{"compound": "tin zinc sulfide SnZnS2", "space_group": "P4mm, No. 99", "system": "P = 2 GPa", "method": "r2SCAN+rVV10", "lattice parameter a [Å]": 4.749, "length of lattice vector c [Å]": 11.65, "density ρ [g/cm^3]": 4.707, "⟨d_NN⟩ [Å]": 2.503}
{"compound": "Mn3ZnMgLiO8", "space_group": "R3m, No. 160", "method": "DFT-PBEsol", "volume [Å^3/atom]": 9.8}
{"compound": "Ga4Se3S", "space_group": "P3m1, No. 156", "system": "ε_biax = -3.6% in the (0001) plane", "method": "SevenNet-l3i5+D3(BJ) (machine-learned potential)", "E_strained − E_unstrained [meV atom⁻¹]": 25.18, "average in-plane stress (tensile positive) [GPa]": -4.926}
{"compound": "sodium monosulfide", "space_group": "P63/mmc, No. 194", "method": "DFT-PBEsol", "remark": "doubtful: it includes the strain energy of another functional's geometry", "formation energy from the elements [eV per atom]": -0.98, "experiment": "Na2S (Fm-3m): formation enthalpy -389.1 kJ/mol (298 K)"}
{"compound": "TaNSe", "space_group": "P21/c, No. 14", "system": "uniaxial [010] strain of -0.8%", "method": "DFT-r2SCAN", "volume [Å^3/atom]": 14.6}
{"compound": "CoFeCrScO6", "space_group": "R3, No. 146", "system": "+1.5% shear deformation between [1-100] and [0001]", "method": "MACE-MPA-0 (machine-learned potential)", "E_strained − E_unstrained [meV atom⁻¹]": 0.634, "stress in shear [GPa]": 1.283}
{"compound": "TiSiC2", "space_group": "R3m, No. 160", "method": "SevenNet-l3i5 (machine-learned potential)", "Hill-averaged shear modulus G_H [GPa]": 60.62, "isotropic Young's modulus in the Voigt–Reuss–Hill (VRH) scheme [GPa]": 161.3, "c11 [GPa]": 281.9, "c12 [GPa]": 102.9, "c13 [GPa]": 94.85, "c33 [GPa]": 280.4}
{"compound": "hafnium vanadate", "space_group": "Pa-3, No. 205", "system": "ε_biax = +1.6% in the (111) plane", "method": "PET-OMat-S (machine-learned potential)", "E_strained − E_unstrained [meV atom⁻¹]": 3.344, "average in-plane stress (tensile positive) [GPa]": 1.916}